First-principles data

DFT-r2SCAN run on ScMgAl2 (space group P4/mmm), (101) face finished: surface energy = 1.48 J/m²
r²SCAN+rVV10 run on MoSi2N4 (space group P6_3/mmc), (0001) face finished: surface energy = 0.23 J/m²